Simulation summary

Within r²SCAN, RaPbSn (space group P3m1) is found to have a states at Fermi level with spin-orbit coupling of 0.007 per eV per atom.
CoFeTe4 (space group P21/c) was studied in r²SCAN, where its states at Fermi level with spin-orbit coupling equals 0.27 per eV per atom.
Na₂CePaSe₄ (space group P2/m, no. 10) was studied in r2SCAN+rVV10, where its states at Fermi level with spin-orbit coupling equals 0.42 per eV per atom.
V₄MnIr₅ (space group P4/mmm, no. 123) was studied in r²SCAN, where its states at Fermi level with spin-orbit coupling equals 0.76 per eV per atom and its cohesive energy with spin-orbit coupling equals 5.91 eV/atom.
Y5Ta2C7 (space group Cmmm) was studied in r²SCAN, where its states at Fermi level with spin-orbit coupling equals 0.26 per eV per atom and its cohesive energy with spin-orbit coupling equals 6.87 eV/atom.
Within r2SCAN+rVV10, KGaBiH (space group P3m1, no. 156) is found to have a states at Fermi level with spin-orbit coupling of 0.004 per eV per atom.
Within r²SCAN, TiNi₂Pt₉ (space group P4/mmm, no. 123) is found to have a states at Fermi level with spin-orbit coupling of 0.96 per eV per atom.
TiCoPtZn (space group F-43m, no. 216) was studied in r²SCAN, where its states at Fermi level with spin-orbit coupling equals 0.31 per eV per atom.
Within r2SCAN+rVV10, K₂SnBi₂ (space group C2/m, no. 12) is found to have a states at Fermi level with spin-orbit coupling of 0.09 per eV per atom.
Within r²SCAN, NpAs (space group Fm-3m, no. 225) is found to have a states at Fermi level with spin-orbit coupling of 0.18 per eV per atom.